According to HSE06, RbB3S5 in P1, triclinic (at the lattice parameters of KB3S5) has an average electron effective mass of 1.02 m0.
According to PET-OMat-S (machine-learned potential), L12 SnNi3 (under uniaxial strain of +2.4% in the [001] direction, other dimensions fixed) has a strain-induced change in total energy of 5.175 meV/atom and a tension-positive uniaxial stress of 5.240 GPa.
At the PET-OMat-S (machine-learned potential) level, Ca3Ga4Sn2 in C2/m (remark: without LO-TO splitting) shows a highest-frequency Γ mode without LO–TO splitting of 206 1/cm.
At the r2SCAN-L level, SnNiMn in P6_3/mmc, hexagonal (at the lattice parameters of MnNiGe) shows a density of states N(E) averaged over approximately EF ± 0.2 eV of 0.522 states/eV per atom, a near-EF spin polarization of -9.30 % and a largest atomic spin magnetic moment of 2.685 Bohr magnetons.
According to LDA, C6H8O4 in P1 (at 3 GPa) (remark: doubtful: the cell's symmetry or starting geometry may have kept it from a lower structure) has a computed minimum vertical band gap of 3.180 eV.
At the MGGAC level, lithium metaarsenite in P4/nmm, tetragonal shows an average electron effective mass of 0.29 m0.
According to HSE06+D3(BJ), C4H4TlI3N2 in P-1 (+1.5% uniaxial strain along [010]) has a computed minimum vertical band gap of 2.990 eV.
According to PBEsol, AlBaGeH in P3m1, trigonal (uniaxially strained by +1% along [0001]) has a wavenumber of the lowest-lying optical phonon at the Brillouin zone centre (negative if imaginary) of 108.0 1/cm.
According to PET-OMat-S+D3(BJ) (machine-learned potential), IrSi4O10 in P4/ncc (remark: without LO-TO splitting) has a highest-frequency Γ mode without LO–TO splitting of 1188 1/cm.
According to rVV10, elemental sulfur in Cmme, orthorhombic (remark: doubtful: it relaxed to a cell whose proportions differ from the given one's by over 8%) has an average electron effective mass of 0.17 m0.
According to r²SCAN, TaNi6Cd in P4/mmm (-1% biaxial strain in the (001) plane) has a (001) out-of-plane strain of 1.237 %.
According to r²SCAN, Sn5S2Se2Te in C2/m, monoclinic has an average distance from the Sn site to its 6 nearest neighbors of 3.022 Å.